{"compound": "EtSH adsorbed on bare θ-TaN(0001), ending in Ta", "system": "adsorbed as the whole molecule, 1.12 per square nanometre", "method": "vdW-DF2", "remark": "the surface is metastable, as it has a lower form; at best metastable, as a reacted form is lower in r2SCAN+rVV10", "shortest bond from adsorbate S to surface Ta [Å]": 2.54}
{"compound": "H2S/Ta(110), clean surface", "system": "adsorbed as the whole molecule, 0.81 per square nanometre", "method": "vdW-DF2", "remark": "at best metastable, as a reacted form is lower in r2SCAN+rVV10", "shortest bond from adsorbate S to surface Ta [Å]": 2.64}